MoCl4 + H2O → MoH(OH)Cl4 (gas phase, oxidative addition); transition-state theory with Eckart tunneling on PBE0-D3(BJ)//ωB97X-D3(BJ) (remark: the same calculation in ωB97M-V missed its lab check on rates; needs a change of spin, so may be far slower; may be far slower at low pressure); log10 of the rate constant in cm³ molecule⁻¹ s⁻¹ (100 °C, singlet path, high-pressure limit): -42.5; log10 of the rate constant in cm³ molecule⁻¹ s⁻¹ (200 °C, singlet path, high-pressure limit): -36.4; log10 of the rate constant in cm³ molecule⁻¹ s⁻¹ (300 °C, singlet path, high-pressure limit): -32.4; log10 of the rate constant in cm³ molecule⁻¹ s⁻¹ (400 °C, singlet path, high-pressure limit): -29.5
gas-phase reaction Si(OCH3)3(CH2CH2CH3) + SiH3NHSiH3 → Si(OCH3)2(N(SiH3)2)(CH2CH2CH3) + CH3OH, second reactant: a molecular model of an imide bridge; surface modeled: silicon nitride; transition-state theory with Eckart tunneling on r2SCAN-D4//ωB97X-D3(BJ) (remark: not checked against measurements); log10 of the rate constant in cm³ molecule⁻¹ s⁻¹ (100 °C, high-pressure limit): -34.8; log10 of the rate constant in cm³ molecule⁻¹ s⁻¹ (200 °C, high-pressure limit): -31.1; log10 of the rate constant in cm³ molecule⁻¹ s⁻¹ (300 °C, high-pressure limit): -28.6; log10 of the rate constant in cm³ molecule⁻¹ s⁻¹ (400 °C, high-pressure limit): -26.8
the gas-phase abstraction SiH2Cl2 + H → SiHCl2 + H2; transition-state theory with Eckart tunneling on ωB97M-V//ωB97X-D3(BJ); log10 of the rate constant in cm³ molecule⁻¹ s⁻¹ (100 °C, high-pressure limit): -12.3; log10 of the rate constant in cm³ molecule⁻¹ s⁻¹ (200 °C, high-pressure limit): -11.8; log10 of the rate constant in cm³ molecule⁻¹ s⁻¹ (300 °C, high-pressure limit): -11.5; log10 of the rate constant in cm³ molecule⁻¹ s⁻¹ (400 °C, high-pressure limit): -11.2
Ru(CO)4 + Si2H6 → Ru(SiH3)2(CO)4 (gas phase, oxidative addition); transition-state theory with Eckart tunneling on PBE0-D3(BJ)//ωB97X-D3(BJ) (remark: the same calculation in ωB97M-V missed its lab check on rates; overstated, as the saddle lies below the reactants; may be far slower at low pressure); log10 of the rate constant in cm³ molecule⁻¹ s⁻¹ (100 °C, high-pressure limit): -12.2; log10 of the rate constant in cm³ molecule⁻¹ s⁻¹ (200 °C, high-pressure limit): -12.8; log10 of the rate constant in cm³ molecule⁻¹ s⁻¹ (300 °C, high-pressure limit): -13.2; log10 of the rate constant in cm³ molecule⁻¹ s⁻¹ (400 °C, high-pressure limit): -13.4
metathesis reaction SiH3N(CH3)2 + SiH2Cl2 → SiH3Cl + SiH2ClN(CH3)2 in the gas phase; transition-state theory with Eckart tunneling on PW6B95-D3(BJ)//ωB97X-D3(BJ) (remark: not checked against measurements); log10 of the rate constant in cm³ molecule⁻¹ s⁻¹ (100 °C, high-pressure limit): -21.3; log10 of the rate constant in cm³ molecule⁻¹ s⁻¹ (200 °C, high-pressure limit): -20.2; log10 of the rate constant in cm³ molecule⁻¹ s⁻¹ (300 °C, high-pressure limit): -19.4; log10 of the rate constant in cm³ molecule⁻¹ s⁻¹ (400 °C, high-pressure limit): -18.8
the gas-phase addition MoO2Cl2 + HI → MoO(OH)Cl2I; transition-state theory with Eckart tunneling on CCSD(T)//ωB97X-D3(BJ) (remark: not checked against measurements; may be far slower at low pressure; its basis overbinds saddles with such heavy atoms, so the barrier is probably too low); log10 of the rate constant in cm³ molecule⁻¹ s⁻¹ (100 °C, high-pressure limit): -23.2; log10 of the rate constant in cm³ molecule⁻¹ s⁻¹ (200 °C, high-pressure limit): -21.2; log10 of the rate constant in cm³ molecule⁻¹ s⁻¹ (300 °C, high-pressure limit): -19.8; log10 of the rate constant in cm³ molecule⁻¹ s⁻¹ (400 °C, high-pressure limit): -18.9
gas-phase reaction Si(CH3)2(N(CH3)2)2 + B(OH)(OSiH3)2 → Si(CH3)2(N(CH3)2)(OB(OSiH3)2) + HN(CH3)2, second reactant: a molecular model of boron's hydroxyl; surface modeled: silica; transition-state theory with Eckart tunneling on PW6B95-D3(BJ)//ωB97X-D3(BJ) (remark: not checked against measurements; part of the path wasn't followed, so the barrier may be higher); log10 of the rate constant in cm³ molecule⁻¹ s⁻¹ (100 °C, high-pressure limit): -23.0; log10 of the rate constant in cm³ molecule⁻¹ s⁻¹ (200 °C, high-pressure limit): -21.6; log10 of the rate constant in cm³ molecule⁻¹ s⁻¹ (300 °C, high-pressure limit): -20.7; log10 of the rate constant in cm³ molecule⁻¹ s⁻¹ (400 °C, high-pressure limit): -20.1
the gas-phase addition MoO2Cl2 + BCl3 → MoO(BCl2O)Cl3; transition-state theory with Eckart tunneling on PBE0-D3(BJ)//ωB97X-D3(BJ) (remark: not checked against measurements; part of the path wasn't followed, so the barrier may be higher; may be far slower at low pressure); log10 of the rate constant in cm³ molecule⁻¹ s⁻¹ (100 °C, high-pressure limit): -15.4; log10 of the rate constant in cm³ molecule⁻¹ s⁻¹ (200 °C, high-pressure limit): -15.4; log10 of the rate constant in cm³ molecule⁻¹ s⁻¹ (300 °C, high-pressure limit): -15.3; log10 of the rate constant in cm³ molecule⁻¹ s⁻¹ (400 °C, high-pressure limit): -15.3
silyl-transfer reaction TiBr4 + Si2H6 → Ti(SiH3)Br3 + SiH3Br in the gas phase; transition-state theory with Eckart tunneling on ωB97M-V//ωB97X-D3(BJ) (remark: not checked against measurements); log10 of the rate constant in cm³ molecule⁻¹ s⁻¹ (100 °C, high-pressure limit): -37.2; log10 of the rate constant in cm³ molecule⁻¹ s⁻¹ (200 °C, high-pressure limit): -32.3; log10 of the rate constant in cm³ molecule⁻¹ s⁻¹ (300 °C, high-pressure limit): -29.1; log10 of the rate constant in cm³ molecule⁻¹ s⁻¹ (400 °C, high-pressure limit): -26.8
the gas-phase reaction Hf(MeCp)2(CH3)2 + HOSiH2OSiH2OH → Hf(OSiH2OSiH2OH)(MeCp)(CH3)2 + MeCpH, second reactant: a molecular model of a pair of neighbouring silanols; surface modeled: silica; MeCpH: 1-methylcyclopentadiene; transition-state theory with Eckart tunneling on ωB97M-V//ωB97X-D3(BJ) (remark: not checked against measurements; a proton relay through the neighboring OH wasn't searched, and can be far lower; another of the model's groups binds in the highest saddle, which may lie too low; part of the path wasn't followed, so the barrier may be higher); log10 of the rate constant in cm³ molecule⁻¹ s⁻¹ (100 °C, high-pressure limit): -24.3; log10 of the rate constant in cm³ molecule⁻¹ s⁻¹ (200 °C, high-pressure limit): -22.8; log10 of the rate constant in cm³ molecule⁻¹ s⁻¹ (300 °C, high-pressure limit): -21.9; log10 of the rate constant in cm³ molecule⁻¹ s⁻¹ (400 °C, high-pressure limit): -21.1
addition VOCl3(g) + H2(g) → VH(OH)Cl3(g); transition-state theory with Eckart tunneling on ωB97M-V//ωB97X-D3(BJ) (remark: not checked against measurements; may be far slower at low pressure); log10 of the rate constant in cm³ molecule⁻¹ s⁻¹ (100 °C, high-pressure limit): -38.8; log10 of the rate constant in cm³ molecule⁻¹ s⁻¹ (200 °C, high-pressure limit): -33.4; log10 of the rate constant in cm³ molecule⁻¹ s⁻¹ (300 °C, high-pressure limit): -29.7; log10 of the rate constant in cm³ molecule⁻¹ s⁻¹ (400 °C, high-pressure limit): -27.1
the gas-phase abstraction RhCl(PF3)2 + CH3 → Rh(PF3)2 + CH3Cl; transition-state theory with Eckart tunneling on PBE0-D3(BJ)//ωB97X-D3(BJ) (remark: not checked against measurements); log10 of the rate constant in cm³ molecule⁻¹ s⁻¹ (100 °C, high-pressure limit): -15.6; log10 of the rate constant in cm³ molecule⁻¹ s⁻¹ (200 °C, high-pressure limit): -15.0; log10 of the rate constant in cm³ molecule⁻¹ s⁻¹ (300 °C, high-pressure limit): -14.7; log10 of the rate constant in cm³ molecule⁻¹ s⁻¹ (400 °C, high-pressure limit): -14.4